When ordered Ta0.5Nb0.5Ru (P4/mmm, no. 123) is calculated with r2SCAN, the lowest optical phonon at the zone centre (negative if imaginary) is 109.7 cm⁻¹. We ran PET-OMat-S (machine-learned potential) on Sn2Ni3Sb2 (C2/m, no. 12) and found that its lowest optical phonon at the zone centre (negative if imaginary) is 87.90 cm⁻¹. When Hf2LaKO6 (I-42m, no. 121) is calculated with PBEsol, the lowest optical phonon at the zone centre (negative if imaginary) is -90.73 cm⁻¹. We ran LDA on InGaSe2 (P63mc) and found that its lowest optical phonon at the zone centre (negative if imaginary) is 18.55 cm⁻¹. We ran MACE-MPA-0 (machine-learned potential) on Hg5SeTe4 (Cm) and found that its lowest optical phonon at the zone centre (negative if imaginary) is 24.89 cm⁻¹. When FeLiN (P63mc, no. 186) is calculated with PBEsol, the lowest optical phonon at the zone centre (negative if imaginary) is 61.99 cm⁻¹. When BiSb3Se3Te3 (Cm, no. 8) is calculated with PET-OMat-S+D3(BJ) (machine-learned potential), the lowest optical phonon at the zone centre (negative if imaginary) is 43.00 cm⁻¹. When lithium manganese arsenate (LiMnAsO4) (I-4, no. 82) is calculated with PBE, the lowest optical phonon at the zone centre (negative if imaginary) is 149.0 cm⁻¹. We ran PET-OMAD-S+D3(BJ) (machine-learned potential) on Zn5S3SeTe (Imm2, no. 44) and found that its lowest optical phonon at the zone centre (negative if imaginary) is 47.18 cm⁻¹. We ran EAM (force field) on AlCu2Ni (F-43m, no. 216) and found that its lowest optical phonon at the zone centre (negative if imaginary) is 168.9 cm⁻¹. We ran PET-OMat-S (machine-learned potential) on CoPdNi (P3m1) and found that its lowest optical phonon at the zone centre (negative if imaginary) is 92.65 cm⁻¹. We ran PET-MAD-S 1.6 (machine-learned potential) on Si3As3N (P63/m, no. 176) and found that its lowest optical phonon at the zone centre (negative if imaginary) is 62.42 cm⁻¹.